Simulation summary

With HSE06+D3, we obtain for C4H11NO2S in Pmn21, #31 (+3.38% [100]/[001] shear strain) a mean distance to the nearest neighbour of 1.155 Å, a shortest distance from H to its first shell of neighbours of 1.017 Å and a longest distance from H to its first shell of neighbours of 1.091 Å.
Calculations on TaRhCu2 in Pmmn (on the lattice of TaNiCu2) with r2SCAN yield a mean distance to the nearest neighbour of 2.542 Å and a mean distance from the Rh site to its 12 nearest neighbours of 2.624 Å.
With r2SCAN+D3(BJ), we obtain for In4Sn3PbTe4 in Pm (on the lattice of In4PbGe3Te4) a mean distance to the nearest neighbour of 2.762 Å and a mean distance from the Sn site to its 4 nearest neighbours of 2.728 Å.
Calculations on Zr27O49 in P3m1 (+1.6% biaxial strain in the (11-20) plane, other dimensions held) with r2SCAN (remark: doubtful: the cells may differ in a second way, such as a distortion that only some of them made, so their differences needn't come from the stated change) yield a mean distance to the nearest neighbour of 2.192 Å, a shortest distance from O to its first shell of neighbours of 2.099 Å and a longest distance from O to its first shell of neighbours of 2.630 Å.
Calculations on BaSrP2F10 in Imm2, #44 (in the unit cell of BaSrB2F10) with r2SCAN yield a mean distance to the nearest neighbour of 1.833 Å and a mean distance from the P site to its 4 nearest neighbours of 1.628 Å.
With PBEsol, we obtain for HfNi7 in P-6m2, #187 (+3.6% [1-100]/[0001] shear strain) a mean distance to the nearest neighbour of 2.445 Å, a shortest distance from Ni to its first shell of neighbours of 2.393 Å and a longest distance from Ni to its first shell of neighbours of 2.683 Å.
Calculations on ordered Hg0.75Zn0.25S in Amm2, #38 (in the unit cell of Hg3ZnSe4) with PBEsol yield a mean distance to the nearest neighbour of 2.544 Å and a mean distance from the S site to its 4 nearest neighbours of 2.608 Å.
With HSE06, we obtain for HgPbSe2 in P-4m2 (on the lattice of HgPbS2) a mean distance to the nearest neighbour of 2.654 Å and a mean distance from the Se site to its 4 nearest neighbours of 2.715 Å.
With r2SCAN, we obtain for SrIr3Ga2 in P6/mmm, #191 (+1.12% [1-100]/[11-20] shear strain) a mean distance to the nearest neighbour of 2.650 Å, a shortest distance from Ga to its first shell of neighbours of 2.534 Å and a longest distance from Ga to its first shell of neighbours of 2.541 Å.
Calculations on IrGe in Pnma (+1.8% shear strain between [100] and [001]) with r2SCAN yield a mean distance to the nearest neighbour of 2.480 Å, a shortest distance from Ge to its first shell of neighbours of 2.477 Å and a longest distance from Ge to its first shell of neighbours of 2.614 Å.
Calculations on Al5NAs2Sb2 in R3m, #160 (in the unit cell of Ga5NAs2Sb2) with r2SCAN yield a mean distance to the nearest neighbour of 2.345 Å and a mean distance from the Al site to its first shell of neighbours of 2.452 Å.
With PBEsol, we obtain for Na2AuGaF6 in C2/m (on the lattice of Ag2AuGaF6) a mean distance to the nearest neighbour of 2.000 Å and a mean distance from the Na site to its 4 nearest neighbours of 2.278 Å.
Calculations on L10 CoPt in P4/mmm (+2.25% shear strain between [100] and [001]) with r2SCAN yield a mean distance to the nearest neighbour of 2.636 Å, a shortest distance from Co to its first shell of neighbours of 2.636 Å and a longest distance from Co to its first shell of neighbours of 2.678 Å.
With r2SCAN, we obtain for CoIrAl2 in I4/mmm (on the lattice of CoNiAl2) a mean distance to the nearest neighbour of 2.461 Å and a mean distance from the Ir site to its 8 nearest neighbours of 2.464 Å.
With PBEsol, we obtain for YbAg2P2 in P-3m1 (on the lattice of YbZn2P2) a mean distance to the nearest neighbour of 2.520 Å and a mean distance from the Ag site to its 4 nearest neighbours of 2.503 Å.
With r2SCAN, we obtain for Zn2GaAl3O8 in Cm, #8 (in the unit cell of Zn2InAl3O8) a mean distance to the nearest neighbour of 1.924 Å and a mean distance from the Ga site to its 6 nearest neighbours of 2.082 Å.
Calculations on MnSO4 in Cmcm, #63 (+1.5% [010]/[100] shear strain) with r2SCAN yield a mean distance to the nearest neighbour of 1.577 Å, a shortest distance from O to its first shell of neighbours of 1.457 Å and a longest distance from O to its first shell of neighbours of 1.497 Å.
Calculations on a sheet of NbSeTe (on the lattice of MoSeTe) with r2SCAN yield a mean distance to the nearest neighbour of 2.641 Å, a height between the outermost atoms of 3.582 Å and a mean distance from the Nb site to its 6 nearest neighbours of 2.677 Å.
Calculations on Tl2Ti2O7 in C2/m, #12 (in the unit cell of In2Ti2O7) with HSE06 yield a mean distance to the nearest neighbour of 1.868 Å and a mean distance from the Tl site to its 6 nearest neighbours of 2.209 Å.
Calculations on PtAgCuAl in Pmmm, #47 (+0.75% [010]/[100] shear strain) with r2SCAN yield a mean distance to the nearest neighbour of 2.630 Å, a shortest distance from Al to its first shell of neighbours of 2.630 Å and a longest distance from Al to its first shell of neighbours of 2.836 Å.
Calculations on Ni5S in P-1, #2 (in the unit cell of Pd5S) with PBEsol (remark: doubtful: the cells may differ in a second way, such as a distortion that only some of them made, so their differences needn't come from the stated change) yield a mean distance to the nearest neighbour of 2.269 Å and a mean distance from the Ni site to its first shell of neighbours of 2.814 Å.
With r2SCAN, we obtain for Rh4AuCd3 in P4/mmm, #123 (in the unit cell of Rh4AuIn3) a mean distance to the nearest neighbour of 2.761 Å and a mean distance from the Cd site to its 8 nearest neighbours of 2.771 Å.
With r2SCAN, we obtain for YScN2 in C2, #5 ((010) plane strained biaxially by +2%, remaining dimensions unchanged) a mean distance to the nearest neighbour of 2.317 Å, a shortest distance from Y to its first shell of neighbours of 2.376 Å and a longest distance from Y to its first shell of neighbours of 2.459 Å.
Calculations on Pb2MgZnS4 in Pmm2, #25 (in the unit cell of Pb2MgSnS4) with r2SCAN yield a mean distance to the nearest neighbour of 2.651 Å and a mean distance from the Zn site to its 6 nearest neighbours of 2.731 Å.
Calculations on LiNbCoAl in F-43m (-2.4% uniaxial strain along [110], other dimensions held) with HSE06 yield a mean distance to the nearest neighbour of 2.503 Å, a shortest distance from Co to its first shell of neighbours of 2.500 Å and a longest distance from Co to its first shell of neighbours of 2.552 Å.
With HSE06, we obtain for MgGaScSe2STe in P1, #1 (in the unit cell of MgGaAlSe2STe) a mean distance to the nearest neighbour of 2.412 Å and a mean distance from the Sc site to its 4 nearest neighbours of 2.572 Å.
With r2SCAN, we obtain for GaAs in P63/mmc, #194 (in the unit cell of AlAs) a mean distance to the nearest neighbour of 2.625 Å and a mean distance from the Ga site to its 6 nearest neighbours of 2.625 Å.
With HSE06, we obtain for KNaSr2Cl6 in R3 (-2.4% biaxial strain in the (10-10) plane, other dimensions held) a mean distance to the nearest neighbour of 2.838 Å, a shortest distance from Cl to its first shell of neighbours of 2.792 Å and a longest distance from Cl to its first shell of neighbours of 3.198 Å.
With HSE06, we obtain for CuAuBi2Te6 in Cm (+2.4% uniaxial strain along [001], other dimensions held) a mean distance to the nearest neighbour of 2.764 Å, a shortest distance from Cu to its first shell of neighbours of 2.632 Å and a longest distance from Cu to its first shell of neighbours of 2.650 Å.
Calculations on PtPd2Cu9 in P4/mmm, #123 (uniaxial ε_[100] = -3%, ε_⊥ = 0) with r2SCAN yield a mean distance to the nearest neighbour of 2.562 Å, a shortest distance from Pd to its first shell of neighbours of 2.561 Å and a longest distance from Pd to its first shell of neighbours of 2.602 Å.
Calculations on Ni10HgAu in C2/m, #12 (+6.75% [010]/[100] shear strain) with PBEsol yield a mean distance to the nearest neighbour of 2.435 Å, a shortest distance from Au to its first shell of neighbours of 2.467 Å and a longest distance from Au to its first shell of neighbours of 2.639 Å.
With r2SCAN, we obtain for Zr3Ti3C2N4 in Pmm2, #25 (uniaxial ε_[010] = +2.4%, ε_⊥ = 0) a mean distance to the nearest neighbour of 2.194 Å, a shortest distance from N to its first shell of neighbours of 2.147 Å and a longest distance from N to its first shell of neighbours of 2.299 Å.